Calculated properties

* tetragonal Bi4Ti3O12: r2SCAN+D3(BJ) E_form -2.31 eV per atom
* indium copper oxide (InCuO) (space group Cmme): GGA-PBEsol (remark: doubtful) E_form -0.47 eV per atom
* SnZn6S7 (space group R3m): optB88-vdW (remark: doubtful: it includes the strain energy of another functional's geometry) E_form -0.86 eV per atom
* intermetallic Ga5Sn2 (space group C2/m): GGA-PBEsol E_form 0.03 eV per atom
* SrO4 (space group C2/c): r²SCAN E_form -1.13 eV per atom
* yttrium scandium indium nitride (YSc2In2N5) (space group C2/c): LAK (remark: doubtful: it includes the strain energy of another functional's geometry) E_form -1.17 eV per atom
* CdS2O7 (space group P-1): r²SCAN (remark: doubtful: it includes the strain energy of another functional's geometry) E_form -1.45 eV per atom
* In2AsPS6 (space group Pmmm): r²SCAN E_form -0.23 eV per atom
* magnesium cadmium lead oxide (MgCdPb2O4) (space group Pmm2): r2SCAN+D3(BJ) E_form -1.46 eV per atom
* Sr4Au4AsPBi2 (space group P3m1): r²SCAN E_form -0.90 eV per atom
* Fe6CSi2 (space group P-62m), ferromagnetically ordered: r²SCAN E_form -0.11 eV per atom
* calcium palladium gallium germanide (CaPdGaGe) (space group R3m): r²SCAN E_form -0.63 eV per atom
* barium nickel oxide (BaNiO3) (space group Pm-3m): GGA-PBEsol E_form -1.53 eV per atom
* HfZr2PtSe8 (space group P2/m): rev-vdW-DF2 E_form -1.08 eV per atom
* Cu3PS4 (space group P-43m): PET-OMAD-S (machine-learned potential) E_form -0.31 eV per atom
* Bi4SeSTe4 (space group C2/m), ordered C2/m structure with 100% unlike-atom pairs: rev-vdW-DF2 E_form -0.27 eV per atom